First-principles data

CuCd2GaTe4 [I-4], element: Cd by DFT-PBEsol (remark: with PBEsol standing in) → site-averaged σ_iso(¹¹³Cd) 3039 ppm